Simulation summary

AgTl2AsTe2 in I-4m2 | r2SCAN+SOC | formation energy from the elements: -0.09 eV/atom
ZrSn2S4Se2 in Cm, No. 8 | DFT (LDA) (remark: doubtful: it includes the strain energy of another functional's geometry) | formation energy from the elements: -0.78 eV/atom